Computed values

Within TASK on r2SCAN geometries, ZnO (space group P6_3mc) doped with 5.9×10²⁰ cm⁻³ of Nb replacing 1.39% of the Zn atoms (neutral-dopant supercell, cell held at the pristine r2SCAN lattice, mirror-only site symmetry, spin-orbit coupling omitted) (remark: not checked against measurements; another form is close in energy, and other methods may prefer it) is found to have a mean energy of the minority-spin Nb d level in the conduction band (above the valence band edge) of 4.77 eV, a bottom of the minority-spin Nb d level in the conduction band (above the valence band edge) of 4.42 eV, a top of the minority-spin Nb d level in the conduction band (above the valence band edge) of 5.02 eV, a filling of the minority-spin Nb d level in the conduction band of 0.0 % and a share on Nb of the minority-spin Nb d level in the conduction band of 56 %.